DFT results

Compound, Case, Functional, Remark, Heaped or upright minus flat-lying energy difference [eV]
a 6-atom Zn cluster on bare rutile TiO2(110), unreacted with the surface, r2SCAN+rVV10, this method missed its lab check; depends on the slab's thickness; the flat form isn't level, 0.11